{"formula": "low-density a-InGaZnO4 (4.75 g/cm³) with interstitial H", "case": "model 1 (168 atoms/cell)", "xc": "DD-PBE0 + transition-state theory with r2SCAN prefactors", "remark": "a learned potential made the glass; the activation energy is too high, to judge by measurements", "log10 D (cm²/s) at 100 °C, q = +1": -16.4, "log10 D (cm²/s) at 200 °C, q = +1": -13.3, "log10 D (cm²/s) at 300 °C, q = +1": -11.4, "log10 D (cm²/s) at 400 °C, q = +1": -10.0}